Calculated properties

According to one-shot HSE06 on r²SCAN+rVV10 orbitals and geometries, a vacuum-separated HfO₂ (111) slab containing 5 cation planes and constructed from the cubic structure (space group Fm-3m) (at -3% biaxial strain, bare, held to its symmetry) (remark: not checked against measurements; keeps its phase only while its symmetry is held; the k-mesh can miss a band edge) has an electron affinity measured from the bulk EC to the mean of the two surface vacuum levels of 2.63 eV.
At the one-shot HSE06 on r²SCAN+rVV10 orbitals and geometries level, an unsupported (101) nanosheet comprising 5 cationic layers of t-Hf₀.₅Zr₀.₅O₂ (P42/nmc) (3.6 × 3.6 × 5.2 Å cell setting, Hf/Zr ordered in alternate layers, 1 O removed per 45 Å² of each surface and 2 Cl added per atom removed) (remark: not checked against measurements; the k-mesh can miss a band edge) shows an electron affinity measured from the bulk EC to the mean of the two surface vacuum levels of 3.40 eV.
At the r²SCAN+rVV10 level, free-standing ZrO₂(111) (cubic P-43m parent phase, thickness of 5 cation layers) (at +1.5% biaxial strain, bare, held to its symmetry) (remark: not checked against measurements; keeps its phase only while its symmetry is held; the k-mesh can miss a band edge) shows an electron affinity from the bulk band edge for the surface with the higher vacuum level of 2.95 eV and an EA (bulk band edge, lower-vacuum-level surface) of 2.87 eV.
At the HSE06 on r²SCAN+rVV10 geometries level, an isolated slab of 6 cation layers cleaved from bulk brookite TiO₂ parallel to (100) (Miller indices referred to a 9.2 × 5.4 × 5.1 Å cell, 3 HF adsorbed per 28 Å² surface cell on each side) (remark: not checked against measurements; some molecules are loosely bound and turn easily; sensitive to the arrangement of H; the k-mesh can miss a band edge) shows an electron affinity measured from the bulk EC to the mean of the two surface vacuum levels of 4.99 eV.